{"formula": "self-trapped holes (a peroxide at charge +2) in amorphous InGaZnO4 of low density (5.53 g/cm³)", "case": "on atoms within a few Å of an O site at the top of the valence band, originally bonded to Ga at 1.82 Å, Zn at 2.03 Å, In at 2.05 Å", "xc": "HSE06 (relaxed in HSE06)", "remark": "a learned potential made the glass; not checked against measurements, and a related check on crystals missed; one site in one model", "effective correlation energy U [eV]": -1.67}
{"formula": "SiO2 (amorphous)", "case": "reaction Si-O + HCl → Si-Cl + H-O of one molecule with one Si-O bond, site-averaged over 3 representative bonds", "xc": "r²SCAN+rVV10", "remark": "this method missed its lab check on reaction energies; a learned potential made the glass; at some sites the attacked bond doesn't fully break", "ΔE_rxn (vs. free molecule + empty glass, negative = favourable) [eV]": 1.13}